{"compound": "Ag₂InGaS₄", "space_group": "I4̄", "system": "temperature: 300", "method": "HSE06", "lattice part of the thermal conductivity parallel to c at room temperature (Boltzmann transport theory, HSE06 hybrid DFT) [W m⁻¹ K⁻¹]": 1.28}
{"compound": "CuHg₂AlTe₄", "space_group": "I4̄", "system": "temperature: 300", "method": "HSE06", "lattice part of the thermal conductivity parallel to c at room temperature (Boltzmann transport theory, HSE06 hybrid DFT) [W m⁻¹ K⁻¹]": 1.63}
{"compound": "Hf3SnO8", "space_group": "P2", "system": "temperature: 300", "method": "HSE06", "lattice part of the thermal conductivity parallel to c at room temperature (Boltzmann transport theory, HSE06 hybrid DFT) [W m⁻¹ K⁻¹]": 13.61}
{"compound": "Na₅TaO₅", "space_group": "C2/c", "system": "temperature: 300", "method": "HSE06", "lattice part of the thermal conductivity parallel to c at room temperature (Boltzmann transport theory, HSE06 hybrid DFT) [W m⁻¹ K⁻¹]": 2.69}
{"compound": "barium antimonate", "space_group": "P3̄1m", "system": "temperature: 300", "method": "HSE06", "lattice part of the thermal conductivity parallel to c at room temperature (Boltzmann transport theory, HSE06 hybrid DFT) [W m⁻¹ K⁻¹]": 3.85}
{"compound": "MgHg2Se3", "space_group": "Imm2", "system": "temperature: 300", "method": "HSE06", "lattice part of the thermal conductivity parallel to c at room temperature (Boltzmann transport theory, HSE06 hybrid DFT) [W m⁻¹ K⁻¹]": 1.25}
{"compound": "Sr2SCl2", "space_group": "R-3m", "system": "temperature: 300", "method": "HSE06+D3", "lattice part of the thermal conductivity parallel to c at room temperature (Boltzmann transport theory, HSE06 hybrid DFT) [W m⁻¹ K⁻¹]": 1.30}
{"compound": "ordered Hg₀.₂Cd₀.₈S", "space_group": "R3m", "system": "temperature: 300", "method": "HSE06", "lattice part of the thermal conductivity parallel to c at room temperature (Boltzmann transport theory, HSE06 hybrid DFT) [W m⁻¹ K⁻¹]": 2.59}